Formula & Symmetry & System & Method & Remark & Result \\
\hline
hafnium cadmium carbide Hf$_2$CdC & R$\bar{3}$m & - & r2SCAN+rVV10 & - & density of states N(E) averaged over approximately E$_F$ ± 0.2 eV 0.413 states/eV per atom \\
yttrium indium scandium oxide YIn$_2$ScO$_6$ & P1 & - & vdW-DF3-opt1 & doubtful & m$_h$* (harmonic average over directions) 3.278 m_e \\
aluminum tungsten oxide Al$_6$WO$_{12}$ & R$\bar{3}$ & - & AM05 & doubtful & m$_h$* (harmonic average over directions) 0.995 m_e \\
CoAsS$_4$ & C2/m & - & r2SCAN+rVV10 & - & calculated direct gap E$_g$,dir 0.854 eV \\
sodium cadmium tin bromide Na$_2$CdSnBr$_6$ & R3 & - & GW (G₀W₀@r2SCAN) & - & calculated E$_{gap}$ 3.76 eV \\
bismuth tungsten oxide Bi$_6$WO$_{12}$ & R$\bar{3}$ & - & B1WC & - & calculated direct gap E$_g$,dir 3.679 eV \\
CdHgTeSe & Cm & on the lattice of MgHgTeSe & PBEsol & - & calculated E$_{gap}$ 0.00 eV \\
Ca-Mg-Pd compound Ca$_2$MgPd$_2$ & Immm & - & r²SCAN & - & lowest optical-branch frequency at the BZ center (negative for an imaginary mode) 94.91 cm^-1 \\
Hg$_{2}$MnS$_{2}$Se$_{2}$Zn & Cm, no. 8 & - & r²SCAN & not the ground state & formation energy per atom -0.59 eV atom⁻¹ \\
ordered Mg$_{0.25}$Zn$_{0.75}$Te & P$\bar{4}$3m & +3% biaxial strain in the (110) plane, other dimensions held & r²SCAN & - & E$_{strain}$ 17.07 meV atom⁻¹; mean in-plane normal stress in the tension-positive convention 2.859 GPa \\
hafnium tantalum carbide HfTa$_3$C$_4$ & Cmmm & - & r²SCAN & - & electron-phonon interaction constant lambda 0.786; average distance an electron travels between collisions at 300 K 4.363 nm \\
CdI2-type silicon disulfide & - & -1.5% biaxial strain in the (0001) plane & r2SCAN+D3(BJ) & - & lowest optical-branch frequency at the BZ center (negative for an imaginary mode) 244.6 cm^-1 \\
Au-Cu compound Au$_6$Cu & P4/mmm & - & SOGGA & - & calculated E$_{gap}$ 0.00 eV \\
ordered Ga$_{0.625}$In$_{0.375}$Sb & P3m1 & - & HSE06 & - & calculated E$_{gap}$ 0.18 eV \\
Sc-Ti-In compound Sc$_3$TiIn$_4$ & I4/mmm & - & SevenNet-l3i5 (machine-learned potential) & - & elastic constant C$_{44}$ 32.60 GPa; Poisson's ratio ν$_H$ in the Hill approximation 0.347; polycrystalline longitudinal sound velocity 4.216 km s⁻¹; S-wave velocity of the polycrystalline material 2.038 km s⁻¹; Debye temperature Θ$_D$ from the average sound velocity 243.9 K \\
niobium molybdenum oxide Nb$_2$MoO$_8$ & P1 & +2.4% biaxial strain in the (001) plane, other dimensions held & PBEsol & - & E$_{strain}$ 13.04 meV atom⁻¹; mean in-plane normal stress in the tension-positive convention 5.662 GPa \\
LaSc2H3At6 & Cm & - & LDA & doubtful & electron band mass 0.95 m_e \\
Mn-Co compound MnCo$_5$ & P$\bar{6}$2m & - & HSE06 & doubtful: it relaxed to a cell whose proportions differ from the given one's by over 8% & lowest optical-branch frequency at the BZ center (negative for an imaginary mode) -479.3 cm^-1 \\
Co2Fe3 & C2/m & +1.2% biaxial strain in the (001) plane & MEAM (force field) & - & average volume per atom 11.7 Å³ per atom \\
Ta-Ru-Al compound Ta$_4$Ru$_3$Al & P4/mmm & - & AM05 & - & average volume per atom 15.8 Å³ per atom \\
Sc$_4$Se$_3$SCl$_4$ & Fmm2 & - & LDA & - & average volume per atom 22.6 Å³ per atom \\
Ta$_2$Fe$_2$TeSe$_5$ & Pm & - & rVV10 & not the ground state & formation energy per atom -0.46 eV atom⁻¹ \\
cesium gold zinc selenide CsAuZnSe$_2$ & Cmme & +3.38% shear strain between [001] and [100] & HSE06 & - & calculated direct gap E$_g$,dir 2.808 eV \\
Al$_4$NPSbAs & I$\bar{4}$ & - & PBEsol & without LO-TO splitting & ω$_{max}$(Γ) 592 cm^-1 \\
cesium lithium thallium chloride Cs$_2$LiTlCl$_6$ & Fm$\bar{3}$m & - & LDA & - & calculated E$_{gap}$ 1.45 eV \\
bismuth aluminum oxide BiAlO$_3$ & R$\bar{3}$ & - & LDA & - & calculated E$_{gap}$ 2.72 eV \\
hafnium zirconium carbide Hf$_2$Zr$_2$C & P$\bar{3}$m1 & - & r²SCAN & - & formation energy per atom -0.46 eV atom⁻¹ \\
triclinic Tl₂SeSO₅ & P1, No. 1 & - & LDA & - & m$_h$* (harmonic average over directions) 1.869 m_e \\
Ba3As2P4N8O6 & P-1 & - & HSE06 & - & calculated direct gap E$_g$,dir 5.351 eV \\
HgZn$_2$CdSe$_3$Te & Cm & - & LDA & - & calculated E$_{gap}$ 0.00 eV \\
orthorhombic ordered Rb₀.₂₅K₀.₇₅CuO & Imm2, No. 44 & - & r2SCAN+D4 & - & average volume per atom 21.6 Å³ per atom \\
In$_2$AgNaS$_2$Te$_2$ & C2 & - & r²SCAN & - & static dielectric constant ε$_0$ 9.8 \\